Calculated properties

With HSE12, we obtain for the AuSbTe (110) surface [C2/c, No. 15] (12.6 Å slab) a theoretical smallest direct gap of 0.883 eV.